Simulation summary

We ran r2SCAN-D4//PBE0-D3(BJ) on the gas-phase reaction Sb(NMe2)3 + NH3 → Sb(NH2)(NMe2)2 + HNMe2 (remark: not checked against measurements) and found that its ΔH_298K for the reaction is 5.8 kJ/mol.

When the gas-phase ligand exchange Ru(CH3)Cp(CO)2 + Si2H6 → RuHCp(CO)2 + CH3SiH2SiH3 is calculated with r2SCAN-D4//ωB97X-D3(BJ) (remark: not checked against measurements), the 298 K reaction enthalpy is -66.8 kJ/mol.

We ran r2SCAN-D4//ωB97X-D3(BJ) on the gas-phase reaction Si(CH3)3(NHSi(CH3)3) + B(OH)(OSiH3)2 → Si(CH3)3(OB(OSiH3)2) + Si(CH3)3(NH2) (second reactant: a molecular model of boron's hydroxyl; surface modeled: silica) (remark: not checked against measurements) and found that its 298 K reaction enthalpy is -47.3 kJ/mol.

We ran PBE0-D3(BJ)//ωB97X-D3(BJ) on the gas-phase silylation Ni(tmeda)Cl2 + Si2H6 → Ni(tmeda)(SiH3)Cl + SiH3Cl (tmeda: tetramethylethylenediamine) (remark: not checked against measurements) and found that its 298 K reaction enthalpy is 55.3 kJ/mol.

When the gas-phase reaction Mo(NEtMe)4 → Mo(NHMe)(NEtMe)3 + C2H4 is calculated with ωB97M-V//PBE0-D3(BJ) (remark: not checked against measurements), the ΔH_298K for the reaction is 88.4 kJ/mol, the ΔrG (298 K, 1 bar) is 34 kJ/mol, the ΔrG (500 K, 1 bar) is -3 kJ/mol and the ΔrG (700 K, 1 bar) is -41 kJ/mol.

We ran PBE0-D3(BJ) on the gas-phase reaction Al(C2H5)Cl2 → Al(CH2)Cl2 + CH3 (remark: not checked against measurements) and found that its ΔH_298K of reaction is 344.4 kJ/mol and its ΔS at 298 K and 1 bar is 159 J/(mol K).

We ran RPBE//PBE0-D3(BJ) on the gas-phase reaction Al(dmap)(CH3)2 → Al(CH3N(CH3)CH2CH(CH2)O)(CH3) + CH4 (dmap: 1-dimethylamino-2-propoxide) (remark: not checked against measurements) and found that its ΔH_298K of reaction is 84.2 kJ/mol.

When the gas-phase reaction CH3C(CH2)NC(CH3)NC(CH3)CH3 → CH3C(CH2)NCCH3 + CH3C(CH3)N is calculated with CCSD(T)//PBE0-D3(BJ) (remark: not checked against measurements), the ΔH_298K of reaction is 329.6 kJ/mol.

When the gas-phase reaction CH3OH → HCHO + H2 is calculated with optB88-vdW//PBE0-D3(BJ) (remark: not checked against measurements), the ΔH_298K of reaction is 75.7 kJ/mol.

When the gas-phase reaction P(NEtMe)3 → PH(NEtMe)2 + MeN=CHMe is calculated with CCSD(T)//PBE0-D3(BJ) (remark: not checked against measurements), the ΔH_298K for the reaction is 91.6 kJ/mol.

When the gas-phase reaction SiBr3Cl → SiBr3 + Cl is calculated with r2SCAN-D4//PBE0-D3(BJ) (remark: not checked against measurements), the ΔH_298K of reaction is 423.4 kJ/mol.

When the gas-phase reaction HfCl4 + cyclo[OSiH2OSiH2OSiH2] → Hf(OSiH2OSiH2OSiH2Cl)Cl3 (second reactant: a molecular model of a siloxane ring of three Si; surface modeled: silica) is calculated with ωB97M-V//ωB97X-D3(BJ) (remark: not checked against measurements; the new group bends back onto the metal, which a surface may not allow), the 298 K reaction enthalpy is -34.5 kJ/mol, the ΔG_rxn (100 °C, 1 bar) is 21.9 kJ/mol, the ΔG_rxn (200 °C, 1 bar) is 37.5 kJ/mol, the ΔG_rxn (300 °C, 1 bar) is 52.8 kJ/mol and the ΔG_rxn (400 °C, 1 bar) is 68.0 kJ/mol.

When the gas-phase reaction Sn(iPr)4 → SnH(iPr)3 + propene is calculated with r2SCAN-D4//PBE0-D3(BJ) (remark: not checked against measurements), the ΔH_298K for the reaction is 90.6 kJ/mol.

We ran RPBE//PBE0-D3(BJ) on the gas-phase reaction WOF2 → WF2 + O (remark: not checked against measurements; spin-orbit coupling is treated only roughly; a ground state's spin is unsure) and found that its ΔH_298K of reaction is 758.7 kJ/mol.

When the gas-phase reaction Pb(OtBu)2 → Pb(OH)(OtBu) + Me2C=CH2 is calculated with ωB97M(2)//PBE0-D3(BJ) (remark: not checked against measurements), the ΔH_298K for the reaction is 63.4 kJ/mol.

We ran PBE0-D3(BJ)//ωB97X-D3(BJ) on the gas-phase reaction Si(CH3)2(N(CH3)2)2 + SiH3NHSiH3 → Si(CH3)2(N(CH3)2)(N(SiH3)2) + HN(CH3)2 (second reactant: a molecular model of an imide bridge; surface modeled: silicon nitride) (remark: not checked against measurements) and found that its 298 K reaction enthalpy is -22.8 kJ/mol.

When the gas-phase reaction SiI4 + NH3 → SiI3(NH2) + HI is calculated with ωB97M(2)//PBE0-D3(BJ), the ΔH_298K for the reaction is 11.2 kJ/mol.

When the metathesis reaction Zn(CH3)2 + AlCl3 → Zn(CH3)Cl + Al(CH3)Cl2 in the gas phase is calculated with ωB97M-V//ωB97X-D3(BJ) (remark: not checked against measurements), the 298 K reaction enthalpy is -19.8 kJ/mol, the ΔG_rxn (100 °C, 1 bar) is -23.5 kJ/mol, the ΔG_rxn (200 °C, 1 bar) is -24.5 kJ/mol, the ΔG_rxn (300 °C, 1 bar) is -25.4 kJ/mol and the ΔG_rxn (400 °C, 1 bar) is -26.3 kJ/mol.

We ran r2SCAN-D4//ωB97X-D3(BJ) on the gas-phase reaction RuCp2 + Si(OH)3(Si(OH)3) → Ru(Si(OH)3)Cp + Si(OH)3(cyclo[CHCHCHCHCH]) (second reactant: a molecular model of an oxygen vacancy, which is an Si-Si bond; surface modeled: silica) (remark: not checked against measurements; the new group bends back onto the metal, which a surface may not allow) and found that its 298 K reaction enthalpy is 273.1 kJ/mol.

When the gas-phase protolysis RhCl(PF3)2 + HCOOH → Rh(HCOO)(PF3)2 + HCl is calculated with ωB97M-V//ωB97X-D3(BJ) (remark: this method missed its lab check on transition metals' reaction enthalpies), the 298 K reaction enthalpy is -20.9 kJ/mol, the ΔG_rxn (100 °C, 1 bar) is -5.6 kJ/mol, the ΔG_rxn (200 °C, 1 bar) is -1.7 kJ/mol, the ΔG_rxn (300 °C, 1 bar) is 2.0 kJ/mol and the ΔG_rxn (400 °C, 1 bar) is 5.6 kJ/mol.

When the gas-phase reaction Al(NMe2)3 + H2O → Al(NMe2)2(OH) + HNMe2 is calculated with ωB97M-V//PBE0-D3(BJ) (remark: not checked against measurements), the ΔH_298K for the reaction is -48.1 kJ/mol, the ΔrG (298 K, 1 bar) is -61 kJ/mol, the ΔrG (500 K, 1 bar) is -70 kJ/mol and the ΔrG (700 K, 1 bar) is -79 kJ/mol.

We ran PBE0-D3(BJ) on the gas-phase reaction Al(dmap)(CH3)2 → Al(CH3)2 + dmap (dmap: 1-dimethylamino-2-propoxide) (remark: not checked against measurements) and found that its ΔH_298K of reaction is 541.0 kJ/mol and its ΔS at 298 K and 1 bar is 215 J/(mol K).

When TiCl4 + HI → TiCl3I + HCl (gas-phase protonolysis) is calculated with ωB97M-V//ωB97X-D3(BJ) (remark: this method missed its lab check on transition metals' reaction enthalpies), the 298 K reaction enthalpy is 14.6 kJ/mol, the ΔG_rxn (100 °C, 1 bar) is 11.5 kJ/mol, the ΔG_rxn (200 °C, 1 bar) is 11.0 kJ/mol, the ΔG_rxn (300 °C, 1 bar) is 10.5 kJ/mol and the ΔG_rxn (400 °C, 1 bar) is 10.1 kJ/mol.

When the gas-phase reaction WCp2H2 + H2O → WCp2H(OH) + H2 is calculated with ωB97M(2)//PBE0-D3(BJ) (remark: not checked against measurements), the ΔH_298K for the reaction is 33.6 kJ/mol.

We ran ωB97M-V//PBE0-D3(BJ) on the gas-phase reaction Ge(NEtMe)4 → Ge(NHMe)(NEtMe)3 + C2H4 (remark: not checked against measurements) and found that its ΔH_298K for the reaction is 84.6 kJ/mol, its ΔrG (298 K, 1 bar) is 29 kJ/mol, its ΔrG (500 K, 1 bar) is -10 kJ/mol and its ΔrG (700 K, 1 bar) is -48 kJ/mol.

We ran CCSD(T)//ωB97X-D3(BJ) on gas-phase silyl group transfer between VOCl3 and Si2H6 producing VO(SiH3)Cl2 and SiH3Cl (remark: not checked against measurements; a species has a lower, rearranged form) and found that its 298 K reaction enthalpy is 5.7 kJ/mol.

When the gas-phase reaction InH2(SiH3) → InH + SiH4 is calculated with ωB97M-V//PBE0-D3(BJ) (remark: not checked against measurements), the ΔH_298K for the reaction is 26.7 kJ/mol, the ΔrG (298 K, 1 bar) is 2 kJ/mol, the ΔrG (500 K, 1 bar) is -16 kJ/mol and the ΔrG (700 K, 1 bar) is -32 kJ/mol.

When the gas-phase reaction Ta(iBu)Cl4 → TaHCl4 + Me2C=CH2 is calculated with CCSD(T)//PBE0-D3(BJ) (remark: not checked against measurements), the ΔH_298K for the reaction is 104.1 kJ/mol.

When gas-phase silyl group transfer between HfF4 and SiH2Cl2 producing Hf(SiHCl2)F3 and HF is calculated with ωB97M-V//ωB97X-D3(BJ) (remark: not checked against measurements), the 298 K reaction enthalpy is 218.6 kJ/mol, the ΔG_rxn (100 °C, 1 bar) is 218.4 kJ/mol, the ΔG_rxn (200 °C, 1 bar) is 219.0 kJ/mol, the ΔG_rxn (300 °C, 1 bar) is 219.5 kJ/mol and the ΔG_rxn (400 °C, 1 bar) is 220.1 kJ/mol.

We ran ωB97M-V//ωB97X-D3(BJ) on the gas-phase abstraction Cu(iPr-amd) + H → Cu(CH3CH(CH3)NC(CH2)NCH(CH3)CH3) + H2 (iPr-amd: N,N'-diisopropylacetamidinate) (remark: this method missed its lab check on transition metals' reaction enthalpies) and found that its 298 K reaction enthalpy is -26.8 kJ/mol, its ΔG_rxn (100 °C, 1 bar) is -30.9 kJ/mol, its ΔG_rxn (200 °C, 1 bar) is -32.3 kJ/mol, its ΔG_rxn (300 °C, 1 bar) is -33.8 kJ/mol and its ΔG_rxn (400 °C, 1 bar) is -35.5 kJ/mol.

We ran ωB97M-V//ωB97X-D3(BJ) on the gas-phase abstraction Ni(tmeda)Cl2 + H → Ni(CH3N(CH3)CH2CHN(CH3)CH3)Cl2 + H2 (tmeda: tetramethylethylenediamine) (remark: this method missed its lab check on transition metals' reaction enthalpies; spin-contaminated) and found that its 298 K reaction enthalpy is -56.0 kJ/mol, its ΔG_rxn (100 °C, 1 bar) is -68.5 kJ/mol, its ΔG_rxn (200 °C, 1 bar) is -71.6 kJ/mol, its ΔG_rxn (300 °C, 1 bar) is -74.7 kJ/mol and its ΔG_rxn (400 °C, 1 bar) is -77.8 kJ/mol.

When the gas-phase reaction IrCl(CO)2 + SiH4 → IrH(CO)2 + SiH3Cl is calculated with r2SCAN-D4//PBE0-D3(BJ) (remark: not checked against measurements), the ΔH_298K for the reaction is 37.0 kJ/mol.